DFT results

DFT (PBEsol) predicts that BaTiO3 (space group Amm2) (-2% biaxial strain in the (100) plane) has a wavenumber of the lowest-lying optical phonon at the Brillouin zone centre (negative if imaginary) of -201.9 1/cm, a one-third of the trace of the high-frequency dielectric tensor of 6.471 and a mean long-wavelength refractive index of 2.544. Measurements on unstrained BaTiO3 (P4mm) find an electronic permittivity of 5.4. Measurements on unstrained BaTiO3 (orthorhombic, Amm2) find a refractive index of 2.395 (at 589 nm, least principal value).
DFT (PBE) gives Be2ScN2Cl (space group P-6m2) a wavenumber of the lowest-lying optical phonon at the Brillouin zone centre (negative if imaginary) of 24.00 1/cm.
PET-OMat-S (machine-learned potential) predicts that ordered Ta0.5Nb0.5P (space group No. 187) (remark: doubtful: it relaxed to a cell whose proportions differ from the given one's by over 8%) has a wavenumber of the lowest-lying optical phonon at the Brillouin zone centre (negative if imaginary) of 82.06 1/cm.
PET-MAD-S 1.6 (machine-learned potential) gives Mg4Se3Te (space group P3m1) a wavenumber of the lowest-lying optical phonon at the Brillouin zone centre (negative if imaginary) of 36.54 1/cm.
PET-OMat-S (machine-learned potential) predicts that BiCo2Ti (space group No. 225) (using the TiCo2Sn cell parameters) has a wavenumber of the lowest-lying optical phonon at the Brillouin zone centre (negative if imaginary) of 99.68 1/cm.
DFT-LDA gives InTlS2-II (sheared by +2.25% between the [0001] and [11-20] axes) a wavenumber of the lowest-lying optical phonon at the Brillouin zone centre (negative if imaginary) of 44.56 1/cm.
DFT (PBEsol) gives ordered Cs0.5Na0.5NbO3 (space group No. 123) a wavenumber of the lowest-lying optical phonon at the Brillouin zone centre (negative if imaginary) of -256.3 1/cm, a one-third of the trace of the high-frequency dielectric tensor of 6.992 and a mean long-wavelength refractive index of 2.644.
EAM (force field) gives Al2AgTi (space group No. 123) (pressurized to 3 GPa) (remark: doubtful: it relaxed to a cell whose proportions differ from the given one's by over 8%) a wavenumber of the lowest-lying optical phonon at the Brillouin zone centre (negative if imaginary) of 128.8 1/cm.
DFT (PBE) gives a sheet of SnSe2 (+1.2% biaxial strain in its plane) a wavenumber of the lowest-lying optical phonon at the Brillouin zone centre (negative if imaginary) of 103.2 1/cm.
DFT-LDA predicts that ZnCd2S2Se (space group No. 119) (biaxially strained by +1% in the (001) plane, cell otherwise fixed) has a wavenumber of the lowest-lying optical phonon at the Brillouin zone centre (negative if imaginary) of 43.29 1/cm.
EAM (force field) predicts that hcp Pd has a wavenumber of the lowest-lying optical phonon at the Brillouin zone centre (negative if imaginary) of 80.29 1/cm.
PET-OMat-S (machine-learned potential) gives antiperovskite InY3C ((110) biaxial strain, ε = -1.2%) a wavenumber of the lowest-lying optical phonon at the Brillouin zone centre (negative if imaginary) of 95.70 1/cm.
rev-vdW-DF2 predicts that MnCl2 (space group No. 164) (using the NiCl2 cell parameters) has a wavenumber of the lowest-lying optical phonon at the Brillouin zone centre (negative if imaginary) of 155.6 1/cm.
rVV10 gives ordered Sn0.5Ge0.5Se (space group No. 26) (-1.5% [100] uniaxial strain) a wavenumber of the lowest-lying optical phonon at the Brillouin zone centre (negative if imaginary) of 27.00 1/cm.
DFT (PBEsol) gives ordered Si0.125Ge0.875 (space group No. 215) a wavenumber of the lowest-lying optical phonon at the Brillouin zone centre (negative if imaginary) of 70.19 1/cm.
SevenNet-l3i5 (machine-learned potential) predicts that CuCs2Cl4 (space group No. 139) has a wavenumber of the lowest-lying optical phonon at the Brillouin zone centre (negative if imaginary) of 20.81 1/cm.
PET-OMat-S (machine-learned potential) gives Ni4PtIrFe2 (space group No. 25) a wavenumber of the lowest-lying optical phonon at the Brillouin zone centre (negative if imaginary) of 102.1 1/cm.
DFT (PBEsol) gives ordered CdS0.5Te0.5 (space group No. 156) ((0001) biaxial strain, ε = +0.75%) a wavenumber of the lowest-lying optical phonon at the Brillouin zone centre (negative if imaginary) of 30.10 1/cm.
DFT (PBEsol) gives MoTiN2 (space group No. 164) a wavenumber of the lowest-lying optical phonon at the Brillouin zone centre (negative if imaginary) of 234.4 1/cm.
Stillinger-Weber (force field) gives a sheet of MoSe2 (-2.4% uniaxial strain in its plane, at right angles to a shortest lattice vector) a wavenumber of the lowest-lying optical phonon at the Brillouin zone centre (negative if imaginary) of 166.4 1/cm.
Stillinger-Weber (force field) gives Hg6SSe5 (space group No. 146) a wavenumber of the lowest-lying optical phonon at the Brillouin zone centre (negative if imaginary) of 46.74 1/cm.
DFT (PBE) predicts that PbZrSr2O6 (space group No. 123) has a wavenumber of the lowest-lying optical phonon at the Brillouin zone centre (negative if imaginary) of -172.1 1/cm, a one-third of the trace of the high-frequency dielectric tensor of 4.977 and a mean long-wavelength refractive index of 2.231.
PET-OMat-S (machine-learned potential) gives Tl3Ru (space group No. 136) a wavenumber of the lowest-lying optical phonon at the Brillouin zone centre (negative if imaginary) of 23.74 1/cm.
DFT-LDA predicts that MoSnSe4 (space group No. 10) has a wavenumber of the lowest-lying optical phonon at the Brillouin zone centre (negative if imaginary) of 18.40 1/cm.
DFT-LDA predicts that a 2D form of ordered In0.5Ga0.5Te has a wavenumber of the lowest-lying optical phonon at the Brillouin zone centre (negative if imaginary) of 36.02 1/cm.
SevenNet-l3i5 (machine-learned potential) gives PbGe3 (space group No. 115) a wavenumber of the lowest-lying optical phonon at the Brillouin zone centre (negative if imaginary) of 51.07 1/cm.
r²SCAN+rVV10 predicts that Sb2Te3 (space group No. 166) (biaxially strained by +3% in the (0001) plane, cell otherwise fixed) has a wavenumber of the lowest-lying optical phonon at the Brillouin zone centre (negative if imaginary) of 43.74 1/cm.
MACE-MPA-0 (machine-learned potential) gives chalcopyrite CuGaSe2 (space group I-42d) a wavenumber of the lowest-lying optical phonon at the Brillouin zone centre (negative if imaginary) of 64.39 1/cm.
DFT (PBEsol) predicts that MgZn2SSe2 (space group P3m1) has a wavenumber of the lowest-lying optical phonon at the Brillouin zone centre (negative if imaginary) of 46.55 1/cm, a one-third of the trace of the high-frequency dielectric tensor of 6.130, a mean long-wavelength refractive index of 2.476 and a birefringence (ne − no) of -0.084.
vdW-DF gives ordered Ge0.75Si0.25 (space group No. 115) (sheared by +4.5% between the [100] and [001] axes) a wavenumber of the lowest-lying optical phonon at the Brillouin zone centre (negative if imaginary) of 84.43 1/cm.
PET-OMat-S+D3(BJ) (machine-learned potential) gives ordered Zn0.5Hg0.5S0.5Te0.5 (space group No. 25) (sheared by +3% between the [100] and [001] axes) a wavenumber of the lowest-lying optical phonon at the Brillouin zone centre (negative if imaginary) of 25.67 1/cm.
PET-OMat-S (machine-learned potential) predicts that MnPd2Co2 (space group No. 160) has a wavenumber of the lowest-lying optical phonon at the Brillouin zone centre (negative if imaginary) of 59.00 1/cm.